Calculated properties

Formula, Theory, Remark, Segregation energy from its most stable site in bulk Mo (negative if bound) [eV]
in-plane Ta diffusion in the Σ5 (310)/[001] symmetric tilt GB of BCC Mo, RPBE, the same calculation in r2SCAN missed its lab check, 0.03